Task: estimate the r2SCAN+rVV10 result for a C atom (bonded to 3 H and C) of intact adsorbed EtSH on amorphous HfO2 surface with F at an areal density of 6.7 atoms/nm² (coverage 0.84 × 10¹⁴ cm⁻²) (remark: one small patch, and a learned potential made the glass; the surface is metastable, as it has a lower form).
Answer: C–H bond length 1.09 angstrom, d(C–C) 1.52 angstrom and vertical distance above the highest heavy atom of the adsorbate-free surface 0.5 angstrom